Crystal  Case  Functional  Remark  Initial-state chemical shift of the Ga 1s binding energy from its mean in the defect-free film [eV]  Initial-state ΔBE(Ga 1s) vs. the same atom without the defect [eV]
amorphous InGaZnO4  Ga atom (bonded to 4 O; 3.70 Å from the defect) at an O vacancy (charge +2; the missing O was bonded to 3 In and 1 Ga; nearest metals In at 2.2 Å, Ga at 2.2 Å, In at 2.4 Å, In at 2.9 Å and Zn at 3.5 Å)  r2SCAN meta-GGA  not checked against measurements; a learned potential made the glass; without the cell's charged background, about 0.2 eV higher per unit of positive charge; with the core hole its sign may differ  -0.40  -0.14